{"compound": "monoclinic P5Y", "space_group": "P21/m", "method": "r2SCAN", "net magnetization [μ_B/atom]": 0.00}
{"compound": "rhombohedral AsGaSZn", "space_group": "R3m", "method": "r²SCAN+rVV10", "net magnetization [μ_B/atom]": 0.00}
{"compound": "Heusler InPd2Sc", "method": "r²SCAN+rVV10", "net magnetization [μ_B/atom]": 0.00}
{"compound": "ScHf4NbSi4", "space_group": "Pm", "method": "r2SCAN", "net magnetization [μ_B/atom]": 0.00}
{"compound": "B10F12", "space_group": "I41/a", "method": "r²SCAN+rVV10", "net magnetization [μ_B/atom]": 0.00}
{"compound": "γ-HTi", "space_group": "P42/mmc", "method": "r2SCAN", "net magnetization [μ_B/atom]": 0.00}
{"compound": "tetragonal LaPt3Si", "space_group": "P4mm", "method": "r2SCAN", "net magnetization [μ_B/atom]": 0.00}
{"compound": "Sc5O6", "space_group": "C2/m", "method": "r2SCAN", "net magnetization [μ_B/atom]": 0.00}
{"compound": "tetragonal B4Ir4Sr", "space_group": "P42/n", "method": "r2SCAN", "net magnetization [μ_B/atom]": 0.00}
{"compound": "orthorhombic O4TiV", "space_group": "C2221", "method": "HSE06", "net magnetization [μ_B/atom]": 0.17}
{"compound": "tetragonal O4SrW", "method": "r2SCAN", "net magnetization [μ_B/atom]": 0.00}
{"compound": "monoclinic BrTe", "space_group": "C2/m", "method": "optB86b-vdW", "net magnetization [μ_B/atom]": 0.00}
{"compound": "BaTl3", "space_group": "P63/mmc", "method": "r²SCAN+rVV10", "net magnetization [μ_B/atom]": 0.00}
{"compound": "rhombohedral Al2As2CaO7", "space_group": "R32", "method": "r2SCAN", "net magnetization [μ_B/atom]": 0.00}
{"compound": "hexagonal AuCaSb", "space_group": "P63mc", "method": "r2SCAN", "net magnetization [μ_B/atom]": 0.00}
{"compound": "rhombohedral H6K2O6Ti", "space_group": "R-3", "method": "r2SCAN", "net magnetization [μ_B/atom]": 0.00}
{"compound": "tetragonal In2SSn", "space_group": "I-42d", "method": "HSE06", "net magnetization [μ_B/atom]": 0.00}
{"compound": "orthorhombic AlScTe3", "space_group": "Ama2", "method": "r²SCAN+rVV10", "net magnetization [μ_B/atom]": 0.00}
{"compound": "hexagonal I3MgRb", "space_group": "P63/mmc", "method": "r²SCAN+rVV10", "net magnetization [μ_B/atom]": 0.00}
{"compound": "ZrTiC2", "space_group": "R-3m", "method": "r2SCAN", "net magnetization [μ_B/atom]": 0.00}
{"compound": "Th3PbC2", "space_group": "P63/mmc", "method": "r2SCAN", "net magnetization [μ_B/atom]": 0.00}
{"compound": "hexagonal Cu4InMn", "space_group": "P63mc", "method": "r2SCAN", "net magnetization [μ_B/atom]": 0.71}
{"compound": "TiTe3", "space_group": "P21/m", "method": "optB86b-vdW", "net magnetization [μ_B/atom]": 0.00}
{"compound": "rhombohedral CaGeLa2O6", "space_group": "R-3", "method": "r²SCAN+rVV10", "net magnetization [μ_B/atom]": 0.00}
{"compound": "ZrRhBi", "space_group": "F-43m", "method": "r2SCAN", "net magnetization [μ_B/atom]": 0.00}
{"compound": "tetragonal Pd5Ti3", "space_group": "P4/mmm", "method": "r2SCAN", "net magnetization [μ_B/atom]": 0.00}
{"compound": "tetragonal GeHgNa2Se4", "space_group": "I-42m", "method": "r2SCAN", "net magnetization [μ_B/atom]": 0.00}
{"compound": "monoclinic LiMo3O13P3", "space_group": "P21/m", "method": "r²SCAN+U", "net magnetization [μ_B/atom]": 0.10}
{"compound": "ZrNb2C2", "space_group": "R3m", "method": "r2SCAN", "net magnetization [μ_B/atom]": 0.00}
{"compound": "Pd5Se2", "space_group": "C2/c", "method": "r2SCAN", "net magnetization [μ_B/atom]": 0.00}
{"compound": "rhombohedral BaMnO24Sr7Ti7", "space_group": "R3m", "method": "r2SCAN", "net magnetization [μ_B/atom]": 0.00}
{"compound": "orthorhombic CNiTi3", "space_group": "Cmcm", "method": "r2SCAN", "net magnetization [μ_B/atom]": 0.00}